Computed values

## low-temperature tetragonal NiO₄Pr₂
r2SCAN+U results
maximum phonon frequency: 704 cm^-1
phonon band centre: 289 cm^-1
first-moment Debye temperature: 554 K
maximum phonon gap: 9 cm^-1
E_ZPE: 53.7 meV atom⁻¹
specific heat capacity at constant volume cV (T = 298 K): 0.359 J/g·K

## BiSe₂ in C2/m, No. 12
r2SCAN+rVV10 results
maximum phonon frequency: 284 cm^-1

## AgAlSe₂ in P4̄m2, No. 115
r2SCAN+rVV10 results
maximum phonon frequency: 421 cm^-1
ωLO,max at Γ: 421 cm^-1
phonon band centre: 170 cm^-1
first-moment Debye temperature: 327 K
maximum phonon gap: 111 cm^-1
E_ZPE: 31.7 meV atom⁻¹

## B₂CLaRh₂ in I4/mmm, No. 139
DFT-r2SCAN results
maximum phonon frequency: 1221 cm^-1
phonon band centre: 343 cm^-1
first-moment Debye temperature: 658 K
maximum phonon gap: 364 cm^-1
E_ZPE: 63.8 meV atom⁻¹
specific heat capacity at constant volume cV (T = 298 K): 0.310 J/g·K

## F₂O₆P₂Sn in P3̄, No. 147
r2SCAN+rVV10 results
maximum phonon frequency: 1249 cm^-1
ωLO,max at Γ: 1249 cm^-1
phonon band centre: 500 cm^-1
first-moment Debye temperature: 958 K
maximum phonon gap: 274 cm^-1
E_ZPE: 92.9 meV atom⁻¹

## BrCsI₂ in Pnma, No. 62
r2SCAN+rVV10 results
maximum phonon frequency: 178 cm^-1
ωLO,max at Γ: 178 cm^-1
phonon band centre: 71 cm^-1
first-moment Debye temperature: 136 K
maximum phonon gap: 23 cm^-1
E_ZPE: 13.2 meV atom⁻¹

## Ge2B2O5 in P1
DFT-r2SCAN results
maximum phonon frequency: 1418 cm^-1
ωLO,max at Γ: 1418 cm^-1
phonon band centre: 522 cm^-1
first-moment Debye temperature: 1001 K
maximum phonon gap: 130 cm^-1
E_ZPE: 97.1 meV atom⁻¹

## CaO₄V₂ in Fddd, No. 70
r2SCAN+U results
maximum phonon frequency: 668 cm^-1
phonon band centre: 367 cm^-1
first-moment Debye temperature: 704 K
maximum phonon gap: 0 cm^-1
E_ZPE: 68.2 meV atom⁻¹
specific heat capacity at constant volume cV (T = 298 K): 0.646 J/g·K

## Ba₂In₂O₅ in Pmm2, No. 25
DFT-r2SCAN results
maximum phonon frequency: 719 cm^-1
ωLO,max at Γ: 713 cm^-1
phonon band centre: 248 cm^-1
first-moment Debye temperature: 475 K
maximum phonon gap: 35 cm^-1
E_ZPE: 46.1 meV atom⁻¹

## γ-O₂Se
r2SCAN+rVV10 results
maximum phonon frequency: 958 cm^-1
ωLO,max at Γ: 958 cm^-1
phonon band centre: 363 cm^-1
first-moment Debye temperature: 696 K
maximum phonon gap: 136 cm^-1
E_ZPE: 67.4 meV atom⁻¹

## InNOZn in Pmc2₁, No. 26
DFT-r2SCAN results
remark: may be too low, without LO-TO splitting
maximum phonon frequency: 603 cm^-1

## kilchoanite (Ca₃O₇Si₂)
DFT-r2SCAN results
maximum phonon frequency: 1075 cm^-1
ωLO,max at Γ: 1075 cm^-1
phonon band centre: 431 cm^-1
first-moment Debye temperature: 827 K
maximum phonon gap: 95 cm^-1
E_ZPE: 80.2 meV atom⁻¹